{"formula": "MgCdZn2S4", "sg": "#156", "case": "P3m1 order with 20% unlike pairs", "xc": "PBEsol", "mean atomic volume [A^3/atom]": 21.4}